Computed values

Br-substituted, initially bare wurtzite ZnO(10-10) (1.5 O nm⁻² removed, 2 Br added per O removed), cell area 1.34 nm²
functional: r2SCAN+rVV10
remark: from a provisional projection
ICOHP_avg,before of retained Zn–O back bonds for surface Zn that ends up bonded to 1 added Br: -2.12 eV
ICOHP_avg,after of retained Zn–O back bonds for surface Zn coordinated by 1 added Br: -2.12 eV